We ran DFT-PBEsol on Hg2ZnTe3 in C2 (remark: doubtful: the gap is so narrow that the bands may be inverted) and found that its mean electron mass is 0.22 m_e.
We ran DFT-PBEsol on a nanosheet of indium aluminum gallium selenide In3Al2GaSe6 (remark: doubtful) and found that its electron affinity is 3.99 eV.
When a neutral Si vacancy defect (site 9 of 9) in ordered Ge0.25Si0.75 in Pm (supercell of 24 atoms) is calculated with DFT-r2SCAN, the mean outward shift of the defect site's first shell of neighbours is -0.053 Å and the largest shift of a host atom is 0.318 Å.
We ran DFT-PBEsol on a (11-20) slab of WP (tungsten phosphide) in P-6m2 (6.4 Å thick film) and found that its density of states within about 0.2 eV of the Fermi level is 0.588 states/eV per atom.
We ran DFT-r2SCAN on a (11-20) slab of AlTaCSi in R3m (4.6 Å thick film) and found that its work function is 4.10 eV.
When a (10-10) slab of ordered Mg0.5Zn0.5O in R-3m (3.5 Å thick film) is calculated with DFT-r2SCAN, the ionization energy is 5.60 eV.
When a neutral As interstitial in GaAl5P2As4 in Cm (relative to the pure elements, supercell of 36 atoms) is calculated with MACE-MPA-0 (machine-learned potential), the defect formation energy is 2.95 eV.
When the (110) surface of PtNiSi in F-43m (7.7 Å film) is calculated with DFT-PBEsol, the mean distance to the nearest neighbour is 2.341 Å, the distance between the film's outermost nuclei is 5.922 Å and the shortest distance between two atoms is 2.317 Å.